First-principles data

formula  space group  method  remark  result  experiment
hexagonal Zr₃NiAu₂Al₃  P6̄2m  r²SCAN  -  magnitude of the Ni quadrupole coupling constant 7.32 MHz; position of the highest-frequency peak in the nickel NQR spectrum 3.66 MHz; Al-site Vzz 1.04 ×10²¹ V/m²; EFG asymmetry parameter η at the Al site 0.31; magnitude of the Al quadrupole coupling constant 3.67 MHz; position of the highest-frequency peak in the aluminum NQR spectrum 1.08 MHz  -
cubic TiTaNbW  F4̄3m  r²SCAN  -  logarithmic volume derivative of the magnetic moment 2.83; B 193 GPa  -
tetragonal Ba₂AgGa₄Sn₃  P4̄m2  r²SCAN  -  computed band gap with SOC 0.00 eV  -
monoclinic CsRbNpS₃  C2/c  HSE06  -  computed direct band gap 2.23 eV  -
hexagonal LaNiSi  P6₃/mmc  r²SCAN  -  abs. cross section per particle volume (small sphere in water, 400–700 nm) 24 μm²/μm³; abs. cross section per particle volume (small sphere in water, 700–1350 nm) 5.8 μm²/μm³  -
rhombohedral Sn₃Sb₄  R3̄m  r2SCAN+rVV10  metallic, and in good metals electrons carry most of the heat  K/μ 1.66; longitudinal sound velocity 3.44 km s⁻¹; transverse wave speed cT 1.99 km s⁻¹; mean sound velocity vm 2.21 km s⁻¹; Debye temperature 213 K; minimum lattice thermal conductivity 0.44 W/(m·K)  -
rhombohedral Ti₂GaN  R3m  r²SCAN  -  shear modulus μ 120 GPa; modulus of elasticity in tension 291 GPa; Poisson ratio 0.21; crystal density 5.77 g/cm3; B 170 GPa; universal anisotropy index A^U 0.05  Ti2GaN (P63/mmc): density 5.75 g/cm³ (theoretical density from lattice parameters); Ti2GaN (hexagonal, P63/mmc): bulk modulus 189 GPa (fit to compression data up to about 50 GPa)
monoclinic Fe₃(SO₄)₄·2H₂O  P2₁/c  r2SCAN+U  -  compression modulus 57 GPa  -
monoclinic Ta₂Pd₄Pt  C2/m  r²SCAN  -  ε1 at 633 nm 14; ε2 at 633 nm 24  -
La2Ni4Sn3Ge  P-4m2  r²SCAN  -  lightness in the CIE L*a*b* color space 72; color coordinate a* 3; b* 5; CIELAB chroma C* 6  -
cubic BiSb₄S₈  F4̄3m  r2SCAN+rVV10  -  Fermi-level DOS projected onto Bi 6s orbitals (per eV per Bi atom) 0.32; Fermi-level DOS projected onto Bi 6p orbitals (per eV per Bi atom) 0.066; Fermi-level DOS projected onto Sb 5s orbitals (per eV per Sb atom) 0.40; Fermi-level DOS projected onto Sb 5p orbitals (per eV per Sb atom) 0.097; Fermi-level DOS projected onto S 3p orbitals (per eV per S atom) 0.84  -
triclinic CuV₂F₁₂  P1̄  r2SCAN+rVV10  -  shear modulus μ 16.4 GPa; modulus of elasticity in tension 40.6 GPa; Poisson ratio 0.24; crystal density 3.64 g/cm3; B 24.4 GPa; universal anisotropy index A^U 0.92  -